DD-r2SCAN gives interstitial Ta in monoclinic HfO2 (space group P2_1/c) (lowest-energy configuration for each charge state) (remark: not checked against measurements) an Ω_rel for q = +1 with E_F at the valence-band maximum of 14.2 Å3, a defect relaxation volume in charge state +1 at E_F = E_CBM of 15.5 Å3, a strain derivative of the defect formation energy, dE_f/dε, for biaxial tension in the (001) plane, q = +1, E_F at the VBM of -196 meV/% and a dE^f/dε under [100] uniaxial tension, charge state +1, E_F = E_V of -56 meV/%.
HSE06 predicts that a Fe-on-Ga substitution next to a P-on-N substitution in wurtzite GaN (lowest-energy configuration for each charge state) (remark: not checked against measurements) has an Ω_rel for q = +1 with E_F at the valence-band maximum of 13.2 Å3, a defect relaxation volume in charge state +1 at E_F = E_CBM of 19.3 Å3, a strain derivative of the defect formation energy, dE_f/dε, for biaxial tension in the (001) plane, q = +1, E_F at the VBM of -371 meV/% and a dE^f/dε under [100] uniaxial tension, charge state +1, E_F = E_V of -126 meV/%.
HSE06 predicts that a C-on-O substitution next to a C-on-O substitution in alpha-Al2O3 (lowest-energy configuration for each charge state) (remark: not checked against measurements) has a relaxation volume of the defect with charge 0 of 8.9 Å3.
r2SCAN predicts that interstitial Ti in wurtzite BeO (ground-state configuration along the migration path) (remark: not checked against measurements) has an Ω_rel for q = +2 with E_F at the valence-band maximum of 19.5 Å3 and a defect relaxation volume in charge state +2 at E_F = E_CBM of 35.3 Å3.
DD-r2SCAN predicts that a substitutional Pt impurity next to a substitutional Te impurity in diamond cubic Si (lowest-energy configuration for each charge state) has an Ω_rel for q = +1 with E_F at the valence-band maximum of 11.5 Å3, a defect relaxation volume in charge state +1 at E_F = E_CBM of 8.8 Å3, a lowest (most negative or least positive) strain derivative of the formation energy among defect orientations, (001) biaxial tension, charge state +1, Fermi level at the valence band maximum of -137 meV/%, a (dE_f/dε_∥)_max over orientations, (001) biaxial strain, tension positive, q = +1, E_F = E_VBM of -66 meV/%, a minimum ∂E_form/∂ε over orientations, uniaxial tension along [110] with lateral relaxation, charge state +1, Fermi level at E_v of -88 meV/% and a max. dE_f/dε over orientations (uniaxial stress ∥ [110], tensile ε > 0, q = +1, E_F = E_VBM) of 26 meV/%.
DD-r2SCAN predicts that a Ge-on-La substitution next to a Ge-on-La substitution in A-La2O3 (lowest-energy configuration for each charge state) (remark: not checked against measurements) has a relaxation volume of the defect with charge 0 of -5.8 Å3, a rate of change of formation energy with (001) in-plane biaxial tensile strain at charge 0 of 340 meV/%, a dE_f/dε for uniaxial stress ∥ [100] (ε > 0 in tension, q = 0, min. over orientations) of 37 meV/% and a strain derivative of the defect formation energy for uniaxial stress along [100] (tensile strain positive), charge state 0, maximum over defect orientations of 80 meV/%.
r2SCAN gives a Mg-on-Si substitution next to interstitial H in 4H-SiC (space group P6_3mc) (lowest-energy configuration for each charge state) (remark: not checked against measurements) a relaxation volume of the defect with charge 0 of 9.9 Å3, a rate of change of formation energy with (001) in-plane biaxial tensile strain at charge 0 of -261 meV/%, a dE_f/dε for uniaxial stress ∥ [100] (ε > 0 in tension, q = 0, min. over orientations) of -135 meV/% and a strain derivative of the defect formation energy for uniaxial stress along [100] (tensile strain positive), charge state 0, maximum over defect orientations of -81 meV/%.
r2SCAN gives a P-on-Si substitution next to a Sn-on-Si substitution in α-quartz SiO2 (space group P3_221) (lowest-energy configuration for each charge state) (remark: not checked against measurements) an Ω_rel for q = +1 with E_F at the valence-band maximum of 3.0 Å3, a defect relaxation volume in charge state +1 at E_F = E_CBM of 17.9 Å3, a strain derivative of the defect formation energy, dE_f/dε, for biaxial tension in the (001) plane, q = +1, E_F at the VBM of 3 meV/%, a minimum ∂E_form/∂ε over orientations, uniaxial tension along [100] with lateral relaxation, charge state +1, Fermi level at E_v of -29 meV/% and a max. dE_f/dε over orientations (uniaxial stress ∥ [100], tensile ε > 0, q = +1, E_F = E_VBM) of 40 meV/%.